Within r2SCAN+rVV10, an AlSbO4(1 1 0) slab [P2/c, No. 13] is found to have a specific surface energy of 2.02 J m-2.